At the level of a mean-field microkinetic model on r²SCAN+rVV10//rev-vdW-DF2 (worse than guessing on published processes), Ru deposition on the (10-11) face of Ru via thermal ALD half-cycles of Ru(acac)3 and Al(CH3)3 (doses: 10 Pa for 2 s then 100 Pa for 10 s, with 5 s purges, acac: acetylacetonate) (remark: this model missed its lab check; the precursor already loosens a ligand as it lands; the model has no sink for the precursor's carbon, so any that stays limits growth; no growth of Ru, with solid C favoured; that may be false, as this functional puts deposition too far uphill) shows a net areal density of Ru atoms added per cycle at 300 °C of 0.00 atoms/nm² and a net areal density of Ru atoms added per cycle at 400 °C of 0.00 atoms/nm².